* gaseous ReS3, name: rhenium trisulfide: CCSD(T)//ωB97X-D3(BJ) (remark: not checked against measurements) ionization energy without geometry relaxation 9.40 eV, IP_ad 9.00 eV, electron affinity at the fixed neutral geometry 3.21 eV, EA_adiab 3.43 eV, vertical electron detachment energy of the anion 3.45 eV
* gaseous InMe2(SiMe3), name: dimethyl(trimethylsilyl)indium: PBE0-D3(BJ)//ωB97X-D3(BJ) (remark: not checked against measurements) ionization energy without geometry relaxation 7.86 eV, IP_ad 7.04 eV, EA_adiab 0.46 eV, vertical electron detachment energy of the anion 1.10 eV
* gaseous MoCl(OMe), name: chloro(methoxo)molybdenum: CCSD(T)//ωB97X-D3(BJ) (remark: not checked against measurements) ionization energy without geometry relaxation 7.91 eV, IP_ad 7.35 eV, electron affinity at the fixed neutral geometry 0.95 eV, EA_adiab 1.49 eV, vertical electron detachment energy of the anion 1.99 eV
* gaseous Si(NSi2H6), name: (disilylamido)silicon: CCSD(T)//ωB97X-D3(BJ) (remark: not checked against measurements) ionization energy without geometry relaxation 6.71 eV, IP_ad 6.32 eV, electron affinity at the fixed neutral geometry 0.58 eV, EA_adiab 0.91 eV, vertical electron detachment energy of the anion 1.18 eV
* gaseous BCl(OtBu), name: (tert-butoxo)chloroboron: r2SCAN-D4//ωB97X-D3(BJ) (remark: not checked against measurements) ionization energy without geometry relaxation 7.95 eV, IP_ad 6.20 eV, electron affinity at the fixed neutral geometry 0.10 eV, EA_ad (anion is a loosely bound fragment complex) 0.93 eV, VDE (anion optimizes to a loose complex of fragments) 3.99 eV
* gaseous MoCl6, name: molybdenum hexachloride: PBE0-D3(BJ)//ωB97X-D3(BJ) (remark: not checked against measurements) ionization energy without geometry relaxation 10.74 eV, AIE (cation rearranges) 9.10 eV, electron affinity at the fixed neutral geometry 4.48 eV, EA_adiab 4.72 eV, vertical electron detachment energy of the anion 4.77 eV
* gaseous ZnH(iPr), name: hydrido(isopropyl)zinc: B2GP-PLYP-D3(BJ)//ωB97X-D3(BJ) (remark: not checked against measurements) ionization energy without geometry relaxation 8.95 eV, IP_ad 8.31 eV
* gaseous H2SO4, name: sulfuric acid: ωB97M-V//ωB97X-D3(BJ) ionization energy without geometry relaxation 12.34 eV, IP_ad 11.36 eV
* gaseous ZrCl2Br, name: bromodichlorozirconium: B2GP-PLYP-D3(BJ)//ωB97X-D3(BJ) ionization energy without geometry relaxation 7.94 eV
* gaseous Fe(C4H6), name: (butadiene)iron: CCSD(T)//ωB97X-D3(BJ) (remark: not checked against measurements) ionization energy without geometry relaxation 6.95 eV, IP_ad 6.56 eV, electron affinity at the fixed neutral geometry 0.46 eV
* gaseous ZnMe(dmp), name: (3-dimethylaminopropyl)(methyl)zinc: PBE0-D3(BJ)//ωB97X-D3(BJ) (remark: not checked against measurements) ionization energy without geometry relaxation 7.96 eV, IP_ad 7.06 eV
* gaseous SnCl2(thf), name: dichloro(tetrahydrofuran)tin: ωB97M-V//ωB97X-D3(BJ) (remark: not checked against measurements) ionization energy without geometry relaxation 9.09 eV, IP_ad 8.54 eV, EA_ad (anion is a loosely bound fragment complex) 1.05 eV, VDE (anion optimizes to a loose complex of fragments) 1.97 eV
* gaseous InMe(iBu), name: isobutyl(methyl)indium: CCSD(T)//ωB97X-D3(BJ) (remark: not checked against measurements) ionization energy without geometry relaxation 6.49 eV, IP_ad 5.58 eV, electron affinity at the fixed neutral geometry 0.84 eV, EA_adiab 1.39 eV, vertical electron detachment energy of the anion 1.62 eV
* gaseous ZnEt2(NH3), name: amminediethylzinc: B2GP-PLYP-D3(BJ)//ωB97X-D3(BJ) (remark: not checked against measurements) ionization energy without geometry relaxation 7.88 eV, IP_ad 7.12 eV
* gaseous W(CO)4(PH3), name: tetracarbonyl(phosphine)tungsten: ωB97M-V//ωB97X-D3(BJ) (remark: not checked against measurements) ionization energy without geometry relaxation 7.57 eV, electron affinity at the fixed neutral geometry 1.49 eV, EA_adiab 1.69 eV, vertical electron detachment energy of the anion 2.02 eV
* gaseous Sn(NHMe)(NEtMe), name: (ethylmethylamido)(methylamido)tin: r2SCAN-D4//ωB97X-D3(BJ) (remark: not checked against measurements) ionization energy without geometry relaxation 7.25 eV, IP_ad 6.95 eV, EA_adiab 0.37 eV, vertical electron detachment energy of the anion 0.74 eV